Zr2PdIn (P4/mmm) by r²SCAN → Zr 4d orbital occupancy per atom 3.0, occupied Zr 4d band centre relative to E_F -1.76 eV, Pd 4d orbital occupancy per atom 9.2, occupied Pd 4d band centre relative to E_F -3.59 eV, In 5s orbital occupancy per atom 1.1, occupied In 5s band centre relative to E_F -6.02 eV
Ba2PdZn4Ga3 (P-4m2) by r²SCAN → Ba 5p orbital occupancy per atom 6.0, occupied Ba 5p band centre relative to E_F -13.37 eV, Pd 4d orbital occupancy per atom 9.6, occupied Pd 4d band centre relative to E_F -2.74 eV, Zn 3d orbital occupancy per atom 10, occupied Zn 3d band centre relative to E_F -7.27 eV
CaAgZnGa2 (I-4m2) by r²SCAN → Ag 4d orbital occupancy per atom 9.7, occupied Ag 4d band centre relative to E_F -5.29 eV, Zn 3d orbital occupancy per atom 10, occupied Zn 3d band centre relative to E_F -7.42 eV, Ga 4s orbital occupancy per atom 1.4, occupied Ga 4s band centre relative to E_F -6.53 eV
AmI2·2H2O (C2/c) by r²SCAN → H 1s orbital occupancy per atom 0.4, centre of gravity of the occupied H 1s states with respect to the top of the valence band -10.76 eV, I 5p orbital occupancy per atom 5.4, centre of gravity of the occupied I 5p states with respect to the top of the valence band -3.66 eV